DFT results

With GGA-PBE, we obtain for ordered Li0.5K0.5F in I-42d, #122 a largest normal-mode wavenumber at the simulation cell's Brillouin-zone center of 461.3 1/cm.